Computed values

DFT (PBEsol) predicts that a P atom occupying a Se lattice site (site 2 of 3) in ordered ZnS<sub>0.4</sub>Se<sub>0.6</sub> in Cm (1 in 9) has an a of 6.723 Å, a b of 3.883 Å, a lattice parameter c of 16.12 Å, an average of the 4 shortest interatomic distances from the doping site of 2.294 Å and a volumetric strain based on volume per atom of -0.946 %.

DFT (PBEsol) gives a (10-10) slab of Y<sub>2</sub>Cu<sub>6</sub>Al in P-3m1 (13.9 Å film) a calculated energy gap of 0.0 eV.

DFT (PBEsol) predicts that MnRh<sub>6</sub>Al<sub>5</sub> in Cmmm has a cell volume per atom of 13 Å³/atom.

DFT (PBEsol) gives a (11-20) slab of Co<sub>4</sub>NiAl<sub>3</sub> in R3m (5.2 Å film) an average nearest-neighbor distance ⟨d<sub>NN</sub>⟩ of 2.350 Å, a film thickness (nucleus to nucleus) of 4.503 Å and a separation of the closest pair of atoms of 2.289 Å.